crystal, case, theory, remark, "lowest removal energy found among the sites, with any ligands supplied by the surface [eV]"
"partially Br-substituted Si(110):H (one H per top Si atom, 2.4 H nm⁻² exchanged for Br)", "removal of one surface atom as SiBr(g), 1.25 nm^2 surface supercell", rev-vdW-DF2//r2SCAN+rVV10, not checked against measurements; an upper bound, 5.23
"initially bare Cu(111), after adsorbing 18.2 Cl per nm²", "removal of one surface atom as CuCl(g), 0.66 nm² cell", RPBE//r2SCAN+rVV10, "not checked against measurements; a rebuilt layer, which a real surface needn't reach; an upper bound; r2SCAN+rVV10's magnetism here may be an artefact", 1.32